Calculated properties

K4CdP2 in R-3m, (10-11) facet by DFT (r2SCAN) => surface energy 0.21 J/m²
CaIn5O8 in F-43m by Meep, on r²SCAN => wire-grid extinction ratio at 365 nm 0.8 dB, wire-grid transmittance at 365 nm 92 %